DFT results

Within DFT-r2SCAN, zirconium disulfide (ZrS$_2$) (Pa$\bar{3}$) (remark: doubtful: it includes the strain energy of another functional's geometry) is found to have an energy relative to the Fm$\bar{3}$m phase of -31.55 meV per atom.
ordered BaZr$_{0.5}$Ti$_{0.5}$O$_3$ (Fm$\bar{3}$m) (R3m before relaxation) was studied in AM05 (remark: doubtful: it includes the strain energy of another functional's geometry), where its energy relative to the Fm$\bar{3}$m phase equals 0.01 meV per atom.